Calculated properties

MACE-MPA-0 (machine-learned potential) predicts that tetragonal Au3Cu2 (space group I4/mmm) has a ΔE_f of -0.04 eV atom⁻¹.
r²SCAN gives monoclinic AuBS2 (space group P21) a ΔE_f of -0.19 eV atom⁻¹.
PBEsol predicts that monoclinic Co2Ni4Cu3Pt (space group C2) has a ΔE_f of 0.02 eV atom⁻¹.
rev-vdW-DF2 predicts that monoclinic TaPt2S5Te (space group Cm) has a ΔE_f of -0.54 eV atom⁻¹.
r²SCAN+rVV10 predicts that orthorhombic V4Ni2Pd (space group Cmmm) has a ΔE_f of -0.12 eV atom⁻¹.
r²SCAN+D3(BJ) gives TaRuRhGe (space group I-4m2) a ΔE_f of -0.50 eV atom⁻¹.
r²SCAN gives trigonal Sr2Ag6In (space group P-3m1) a ΔE_f of -0.24 eV atom⁻¹.
LDA predicts that trigonal Cd2HgSSe2 (space group P3m1) has a ΔE_f of -0.45 eV atom⁻¹.
PBEsol gives tetragonal SrHfO3 (space group I4/mcm) a ΔE_f of -3.51 eV atom⁻¹. In the lab, SrHfO3 (monoclinic) shows a formation enthalpy of -1827 kJ/mol.
PBEsol gives tetragonal SrZnCl4 (space group I41/a) a ΔE_f of -1.86 eV atom⁻¹.
r²SCAN gives orthorhombic FeNi2Pt4 (space group Immm) (remark: doubtful: it includes the strain energy of another functional's geometry) a ΔE_f of -0.19 eV atom⁻¹.
SevenNet-l3i5 (machine-learned potential) predicts that orthorhombic Ti3AlO (space group Cmcm) has a ΔE_f of -1.26 eV atom⁻¹.
HSE06 gives wurtzite-stannite Li2CdGeS4 a ΔE_f of -0.98 eV atom⁻¹.
PET-MAD-S 1.6 (machine-learned potential) predicts that tetragonal TiTaNbRu3 (space group P4mm) has a ΔE_f of -0.49 eV atom⁻¹.
PBEsol predicts that monoclinic Cd2MgZn5Te8 (space group Cm) has a ΔE_f of -0.43 eV atom⁻¹.
HSE06 gives SrNi2Si2N (space group I4/mmm) (remark: doubtful: it includes the strain energy of another functional's geometry) a ΔE_f of -0.75 eV atom⁻¹.
r²SCAN+D3(BJ)-ATM predicts that trigonal Ba3Sr2In4 (space group P-3m1) has a ΔE_f of -0.48 eV atom⁻¹.
r²SCAN predicts that monoclinic Cs4BiSbO5 (space group Cm) has a ΔE_f of -1.58 eV atom⁻¹.
vdW-DF-cx predicts that Cs2NbCl4Br2 (space group I4/mmm) has a ΔE_f of -2.09 eV atom⁻¹.
GAM gives tetragonal Pb2TiSnO6 (space group P4/mmm) a ΔE_f of -1.59 eV atom⁻¹.
r²SCAN+rVV10 predicts that TiSn4S9Se (space group Cm) has a ΔE_f of -0.74 eV atom⁻¹.
r²SCAN predicts that orthorhombic CaPdSnGe (space group Cmc21) has a ΔE_f of -0.64 eV atom⁻¹.
RPA@PBEsol predicts that trigonal Co3SiGe2 (space group P-3m1) (remark: doubtful: it includes the strain energy of another functional's geometry) has a ΔE_f of -0.03 eV atom⁻¹.
SCAN gives orthorhombic RbO4Br (space group Pnma) (remark: doubtful: it includes the strain energy of another functional's geometry) a ΔE_f of -0.51 eV atom⁻¹.